pristine Ru(0001), reaction HfCpCl3 → Hf(C5H5)Cl2* + Cl* (HfCpCl3 = trichloro(cyclopentadienyl)hafnium) at a full inhibitor layer of aniline (bound by aniline → C6H6N* + ½ H2; 1.9 per nm²), less one molecule per cell,, simulation cell cross-section 1.57 nm² by r2SCAN+rVV10 (remark: an unconfirmed saddle) -> Bader charge of the reacting Ru atom at the transition state 0.04 e, Bader charge of the reacting Hf atom at the transition state 2.02 e, Bader charge of the reacting Cl atom at the transition state -0.61 e